| Formula | Symmetry | Theory | Result |
|---|---|---|---|
| orthorhombic zirconium palladium silicide Zr₃Pd₂Si₃ | Cmcm | DFT-r2SCAN | calculated band gap 0.00 eV |
| cubic Ba₂CdSeO₆ | Fm3̄m | HSEsol | calculated minimum direct band gap 1.872 eV |